Task: estimate the SCAN result for SnGeSi4 (Imm2) (-2.25% biaxial strain in the (001) plane, other dimensions held).
Answer: computed energy band gap 0.46 eV

Q: What does HSE06@PBE give for ordered GaSe0.75S0.25 (P3m1, no. 156)?
A: The computed energy band gap is 1.73 eV.